amorphous 1:4:1 indium-gallium-zinc oxide, O atom (bonded to 2 Ga and 1 Zn; 3.09 Å from the defect) at an O vacancy holding two H (charge 0; as two H on metals; the missing O was bonded to 1 In, 1 Ga and 2 Zn; nearest metals Zn at 1.9 Å, Zn at 2.0 Å, In at 2.2 Å, Ga at 2.3 Å and Ga at 3.6 Å) / HSE06 on r2SCAN geometries (remark: such values missed their lab check; a learned potential made the glass; includes a lasting rearrangement of the glass) / nuclear quadrupole coupling constant C_Q of ¹⁷O 3.92 MHz
amorphous 1:1:2 indium-gallium-zinc oxide, O atom (bonded to 1 Ga and 2 Zn; 3.14 Å from the defect) at an O vacancy with one H 2.1 Å away (charge -1; as H on metal; the missing O was bonded to 1 Ga and 3 Zn; the metals nearest to the vacant site are Ga at 1.5 Å, Zn at 1.7 Å, Zn at 1.8 Å, Zn at 2.0 Å and Zn at 3.3 Å) / HSE06 on r2SCAN geometries (remark: such values missed their lab check; a learned potential made the glass; it may ionize in a larger cell; metals trap two of the electrons, and in HSE06 such forms are almost never as stable as charge +1) / nuclear quadrupole coupling constant C_Q of ¹⁷O 5.10 MHz